DFT results

According to transition-state theory on rev-vdW-DF2//r2SCAN+rVV10, the reaction O-AlCl2* + H → O-AlCl* + HCl (ligand's removal by a hydrogen atom; following O-H* + AlCl3 → O-AlCl2* + HCl; the grafted Al is bonded to one O and one OH of the surface) on α-cristobalite SiO2(101) surface with a single-silanol density of 4.9 nm⁻² (1.63 nm² cell) (remark: not checked against measurements) has a log10 of the reaction rate per free site in s⁻¹ from the gas at 1 Torr and 100 °C of -4.0, a log10 of the reaction rate per free site in s⁻¹ from the gas at 1 Torr and 200 °C of -2.0, a log10 of the reaction rate per free site in s⁻¹ from the gas at 1 Torr and 300 °C of -0.7 and a log10 of the reaction rate per free site in s⁻¹ from the gas at 1 Torr and 400 °C of 0.2.
According to vdW-DF2, GaEt3 adsorbed on Ru(0001), with a quarter layer of O in hcp hollows (2×2) (coverage 0.99 per nm², intact) (remark: not checked against measurements; at best metastable, as a reacted form is lower in r2SCAN+rVV10) has an electronic adsorption energy ΔE_ads, exothermic negative of -1.26 eV.
At the DFT-r2SCAN level, the Σ9 (111)/(-1-15)[1-10] asymmetric tilt grain boundary in fcc Au (remark: this method missed its lab check) shows a grain-boundary energy γGB of 0.31 J m-2 and an interfacial excess volume per unit area of 0.31 angstrom.
At the DFT-PBEsol level, the Nb solute–vacancy exchange jump into a neighboring Ir site of iridium in Fm-3m, no. 225 (2.72 Å jump with fractional vector 0, 0.5, 0.5) (remark: not checked against measurements) shows a migration energy Em of 2.24 eV.
According to transition-state theory on rev-vdW-DF2//r2SCAN+rVV10, the reaction Si-H* + Si(nPr)(OMe)3 → Si-OMe* + SiH(nPr)(OMe)2 (Si(nPr)(OMe)3 = trimethoxy(propyl)silane) on Si(100)-(2×1), with one H on each dimer atom (1.18 nm² cell, gas at 10 Pa) (remark: this method missed its lab check on sticking probabilities) has a log10 of the site-normalised net rate (s⁻¹) at 150 °C, parallel reactions not considered of -14.1, a log10 of the site-normalised net rate (s⁻¹) at 250 °C, parallel reactions not considered of -12.2, a log10 of the site-normalised net rate (s⁻¹) at 350 °C, parallel reactions not considered of -11.0 and a log10 of the site-normalised net rate (s⁻¹) at 450 °C, parallel reactions not considered of -10.0.
At the transition-state theory on r2SCAN+rVV10 level, the reaction BuSH → SH* + C4H9* (BuSH = butanethiol) on bare TiN(100) slab (1.16 nm² cell, gas at 10 Pa) (remark: this method missed its lab check on sticking probabilities; the product can fall back, so it assumes a further step that takes 1 s; with estimated vibrations) shows a log10 of the site-normalised net rate (s⁻¹) at 150 °C, parallel reactions not considered of 1.0, a log10 of the site-normalised net rate (s⁻¹) at 250 °C, parallel reactions not considered of 0.8, a log10 of the site-normalised net rate (s⁻¹) at 350 °C, parallel reactions not considered of -0.6 and a log10 of the site-normalised net rate (s⁻¹) at 450 °C, parallel reactions not considered of -2.3.
At the LC-ωPBE-D3(BJ)/SMD//B3LYP-D4 level, the cleavage of the Ge–H bond in the SiGe cluster model Ge(SiH3)2(OH)-H by aqueous F⁻ (3 further explicit waters, etchant at 1 mol/L, associative path) (remark: this method missed its lab check) shows a free energy of the pre-reaction complex with respect to the isolated reactants at 25 °C of 28.2 kJ/mol, a ΔG(INT) vs. separated reactants (adduct, 25 °C) of 49.5 kJ/mol, a TS2 free energy referenced to the infinitely separated reactants (Ge–H bond rupture and 2-fold H transfer, 25 °C) of 153.4 kJ/mol and a Gibbs energy ΔG of the post-reactive complex relative to the reactants at infinite separation (25 °C) of 38.7 kJ/mol.
According to RPBE, interstitial C at the Σ7 (321)[-111] symmetric tilt grain boundary in CsCl-type NiAl (one solute atom per 0.92 nm²) (remark: not checked against measurements) has an energy of the solute at its most stable segregation site minus that at an interstitial site in bulk NiAl of -1.46 eV.
According to r2SCAN molecular dynamics, a recoiling C atom in SiC in F-43m (bonded to 4 Si, 184-atom cell at 0 K, kicked about 3° off [-1-1-1], 3° from pointing at a bonded neighbour, on a line that passes 0.1 Å from the Si atom 1.9 Å ahead, one trajectory after a recoil of 46.9 eV) has a PKA displacement at t = 269.8 fs of 0.28 angstrom.
At the binary-encounter-Bethe (BEB) theory on Hartree-Fock orbitals with an ωB97M-V threshold level, gaseous AlMe2(Me-amd) (name: (N,N'-dimethylacetamidinato)dimethylaluminium) (remark: not checked against measurements) shows a maximum total EI cross section of 22.7 Å² and an electron impact energy at maximum σ_ion of 74 eV.
According to optB88-vdW//rev-vdW-DF2, the reaction Rh(cod)(Cp)* → Rh(cyclo[CCHCHCHCH])(cod)* + H* on Rh(111) (cod: 1,5-cyclooctadiene) (remark: this method puts whole depositions too far uphill) has a reaction energy with each species adsorbed separately of -1.91 eV.
At the RPBE//rev-vdW-DF2 level, SiH2CH3 adsorbed on Si-terminated tetragonal MoSi2(112) precovered with 14.5 F per nm² (1.24 nm² cell) (remark: the same calculation in rev-vdW-DF2 missed its lab check on clean surfaces; the surface itself rearranges; the layer has a lower arrangement that the search missed; may include a further rebuilding of the surface) shows a ΔEf (vs. CH4(g), SiH4(g), H2(g)) of 1.29 eV and a change in adsorption energy relative to the clean surface (positive = weaker binding) of 1.45 eV.
According to DD-RSH-CAM, an aluminum interstitial defect (Al(i)) in cubic boron nitride (remark: a lower state may be missing; the guest may have taken a host atom's site; a further charge may be stable; this method missed its lab check) has a most positive stable charge state of 3 e and a lower limit of the stable charge states of -1 e.
According to HSE06 on r2SCAN geometries, an O atom (bonded to 2 In and 1 Ga; 2.68 Å from the defect) at an O vacancy (charge 0; the missing O was bonded to 1 Ga and 3 Zn; nearest metals Ga at 1.6 Å, Zn at 1.7 Å, Zn at 2.5 Å, Zn at 2.6 Å and Zn at 3.7 Å) in InGaZnO4 (amorphous, low density, 5.24 g/cm³) (remark: such values missed their lab check; a learned potential made the glass) has a ¹⁷O quadrupolar coupling constant C_Q of 6.29 MHz.
At the DFT-PBEsol level, rutile-structured TiO2 with Ti-site co-substitution of 1 Be and 1 W per 8-f.u. supercell (lowest arrangement found, stress-free, space group P1, the ideal rutile cell's axes a ≤ b) (remark: the same calculation in r2SCAN+rVV10 missed its lab check; the rutile cell is partly reconstructed; the cell is polar, so this may be a frozen ferroelectric's response; undoped rutile TiO2 comes out much too soft) shows a wavenumber of the soft transverse optical phonon polarised along a of 206 1/cm, a frequency of the b-polarised soft phonon of 135 1/cm, a c-axis soft-mode frequency of 261 1/cm, a Δε_soft/ε_ion along a of 0.28, a soft-mode fraction of the ionic dielectric constant along b of 0.33 and a soft-mode share of the c-axis lattice permittivity of 0.23.
At the LAK on r2SCAN geometries level, an O atom (bonded to 3 In and 1 Ga; 3.59 Å from the defect) at an O vacancy (charge +2; the missing O was bonded to 1 In, 1 Ga and 2 Zn; nearest metals Zn at 2.0 Å, Ga at 2.1 Å, In at 2.3 Å, Zn at 2.8 Å and Zn at 3.0 Å) in amorphous indium gallium zinc oxide with an atomic ratio of In:Ga:Zn = 5:1:6 (remark: such values missed their lab check; a learned potential made the glass) shows a ¹⁷O quadrupolar coupling constant C_Q of -2.04 MHz.